## Au (Im-3m)
RPA@r2SCAN results
energy relative to fcc: 28.42 meV/atom

## Pt (I4/mmm, no. 139)
rSCAN results
remark: doubtful: it includes the strain energy of another functional's geometry
energy relative to fcc: -8.10 meV/atom

## hcp Pb (P63/mmc, no. 194), C2/m symmetry prior to optimization
BEEF-vdW results
remark: doubtful
energy relative to fcc: 12.30 meV/atom

## Pd (R-3m, no. 166)
HSE results
remark: doubtful: it includes the strain energy of another functional's geometry
energy relative to fcc: 39.27 meV/atom